Computed values

PW91 run on SrLi4Se2Br2 (space group P4/mmm), uniaxially strained by +1.5% along [110], zero transverse strain finished: directional harmonic mean hole mass ⟨1/m_h*⟩⁻¹ = 0.858 m_0